Calculated properties

## hafnium interfacial diffusion at the coincidence-lattice interface of Cu(111) against Ta-terminated WC-type TaN(0001), matched at 4:3 surface cells, rotated by 30°, TaN strained by -0.6% and -0.6%
PBEsol results
remark: the same calculation in r2SCAN missed its lab check; an idealized interface; may depend on the cell's width
migration barrier of the pair of substitutional Hf and a vacancy on Cu sites (along [-101]): 0.95 eV
migration barrier of the pair of substitutional Hf and a vacancy on Cu sites (along [1-21]): 0.95 eV
migration barrier of the Hf interstitial or interstitialcy (along [-101]): 1.62 eV
migration barrier of the Hf interstitial or interstitialcy (along [1-21]): 1.62 eV